Computed values

Calculations on bis(ethylcyclopentadienyl)ruthenium adsorbed on a full inhibitor layer of octylphosphonic acid (bound by OctPO3H2 + NH2* → PC8H18O3* + NH3; 4.3 per nm²), less one molecule per cell, on amorphous Si3N4 with 4.3 NH2 and 4.3 NH per nm² (1.16 nm² cell, gas at 10 Pa) with transition-state theory on HSE06-D3(BJ)//r2SCAN+rVV10 (remark: not checked against measurements; one patch of a glass that a learned potential made; the reference layer relaxed to a lower form; the slab has a lower form; with estimated vibrations) yield a log10 of the equilibrium fractional coverage by the intact molecule, ignoring reactions (250 °C) of -9.2.
With transition-state theory on rev-vdW-DF2//r2SCAN+rVV10, we obtain for H2 adsorbed on a full inhibitor layer of trimethoxy(propyl)silane (bound by Si(nPr)(OMe)3 → SiC6H15O3* + ½ H2; 1.8 per nm²) on bare Pt(111) (1.67 nm² cell, gas at 10 Pa) (remark: r2SCAN+rVV10 missed its lab check on layers' densities and losses) a log10 of the equilibrium fractional coverage by the intact molecule, ignoring reactions (250 °C) of -8.6.
Calculations on tetrakis(dimethylamido)hafnium adsorbed on a full inhibitor layer of (3-aminopropyl)triethoxysilane (bound by APTES + H* → SiC7H18NO2* + C2H6O; 1.7 per nm²), less one molecule per cell, on amorphous HfO2 surface with an OH density of 6.7 nm⁻² (1.19 nm² supercell, gas pressure 10 Pa) with transition-state theory on ωB97M-V//r2SCAN+rVV10 (remark: not checked against measurements; one patch of a glass that a learned potential made; the reference layer relaxed to a lower form; with estimated vibrations) yield a log10 of the equilibrium fractional coverage by the intact molecule, ignoring reactions (250 °C) of -3.3.
Calculations on bis(cyclopentadienyl)cobalt adsorbed on clean (110) surface of molybdenum (1.12 nm² supercell, gas pressure 10 Pa) with transition-state theory on rev-vdW-DF2//r2SCAN+rVV10 (remark: this method missed its lab check on desorption; crowded by its periodic images; the adsorbed molecule has a nearly broken bond) yield a log10 of the equilibrium fractional coverage by the intact molecule, ignoring reactions (250 °C) of 0.0.